Computed values

amorphous SiO2 with 4.1 OH per nm², reaction O-H* + Ru(acac)3 → O-Ru(acac)2* + Hacac (Ru(acac)3 = tris(acetylacetonato)ruthenium) at a full inhibitor layer of (dimethylamino)trimethylsilane (bound by SiMe3(NMe2) + H* → SiC3H9* + C2H7N; 2.8 per nm²), less one molecule per cell,, 1.45 nm² cell, gas at 10 Pa / transition-state theory on optB88-vdW//r2SCAN+rVV10 (remark: not checked against measurements; crowded by its periodic images; from a constrained structure, not a true saddle; one patch of a glass that a learned potential made; the slab has a lower form; the top may be a constrained point on the way into the layer; with estimated vibrations) / log10[k(250 °C)/s⁻¹] for the adsorbed precursor state reacting: -5.5
Mo(110)-(2×1)-O (0.5 ML, threefold hollow sites), reaction RuCp2 → C10H9Ru* + H* (by C-H scission, with the H going to the surface's O; RuCp2 = bis(cyclopentadienyl)ruthenium), 1.12 nm² cell, gas at 10 Pa / transition-state theory on optB88-vdW//r2SCAN+rVV10 (remark: r2SCAN+rVV10 missed its lab check on sticking probabilities; with estimated vibrations) / log10[k(250 °C)/s⁻¹] for the adsorbed precursor state reacting: 6.9
amorphous HfO2 with 6.7 OH per nm², carrying the product of Mo(cht)(CO)3 → Mo(cht)(CO)2* + CO, reaction Mo(cht)(CO)2* + H2 → Mo(cht)(CO)(H2)* + CO (with further changes of bonds), 1.19 nm² cell, gas at 10 Pa / transition-state theory on optB88-vdW//r2SCAN+rVV10 (remark: not checked against measurements; a higher saddle may lie on the way; a lower path may exist; one patch of a glass that a learned potential made; the precursor's own reaction is doubtful; the reference surface relaxed to a lower form; the surface rearranged as it relaxed; with estimated vibrations) / log10[k(250 °C)/s⁻¹] for the adsorbed precursor state reacting: -13.7
amorphous Si3N4 with 4.3 × 10¹⁴ F/cm² and 4.3 × 10¹⁴ NH/cm², reaction Ru(EtCp)2 → Ru(EtCp)* + EtCp* (opening one of the surface's Si-N bonds; Ru(EtCp)2 = bis(ethylcyclopentadienyl)ruthenium), 1.16 nm² cell, gas at 10 Pa / transition-state theory on HSE06-D3(BJ)//r2SCAN+rVV10 (remark: r2SCAN+rVV10 missed its lab check on sticking probabilities; crowded by its periodic images; its edge-sharing tetrahedra may be unusually reactive; one patch of a glass that a learned potential made; the slab has a lower form; with estimated vibrations) / log10[k(250 °C)/s⁻¹] for the adsorbed precursor state reacting: -15.2
bare (111) face of copper, reaction Si(NCO)4 → Si(NCO)3* + NCO* at a full inhibitor layer of aniline (bound by aniline → C6H6N* + ½ H2; 5.4 per nm²), less one molecule per cell,, 1.48 nm² cell, gas at 10 Pa / transition-state theory on optB88-vdW//r2SCAN+rVV10 (remark: not checked against measurements; a higher saddle may lie on the way; a surface atom is drawn up, over an unknown barrier; an unconfirmed saddle; with estimated vibrations) / log10[k(250 °C)/s⁻¹] for the adsorbed precursor state reacting: -12.9
bare NiAl(110), reaction HfCp(NMe2)3 → Hf(C5H5)(NMe2)2* + NMe2* (HfCp(NMe2)3 = (cyclopentadienyl)tris(dimethylamido)hafnium), 0.92 nm² cell, gas at 10 Pa / transition-state theory on optB88-vdW//r2SCAN+rVV10 (remark: r2SCAN+rVV10 missed its lab check on sticking probabilities; crowded by its periodic images; the saddle may be that of another motion) / log10[k(250 °C)/s⁻¹] for the adsorbed precursor state reacting: 8.0
bare Ru(0001), reaction Hf(MeCp)2Me2 → C14H19Hf* + H* (by C-H scission; Hf(MeCp)2Me2 = dimethylbis(methylcyclopentadienyl)hafnium) at a full inhibitor layer of aniline (bound by aniline → C6H6N* + ½ H2; 1.9 per nm²), less one molecule per cell,, 1.57 nm² cell, gas at 10 Pa / transition-state theory on optB88-vdW//r2SCAN+rVV10 (remark: not checked against measurements; with estimated vibrations) / log10[k(250 °C)/s⁻¹] for the adsorbed precursor state reacting: 8.6 / log10 of the backward rate constant (s⁻¹) at 250 °C: 11.2 / log10 of the reactive sticking coefficient at 250 °C: 0.0
bare (110) face of tungsten, reaction C8H18O3P* + H2O → OctPO3H2 + OH* at a full inhibitor layer of octylphosphonic acid (bound by OctPO3H2 → PC8H18O3* + ½ H2; 5.4 per nm²), 1.48 nm² cell, gas at 10 Pa / transition-state theory on optB88-vdW//r2SCAN+rVV10 (remark: r2SCAN+rVV10 missed its lab check on layers' densities and losses; with estimated vibrations) / log10[k(250 °C)/s⁻¹] for the adsorbed precursor state reacting: 8.9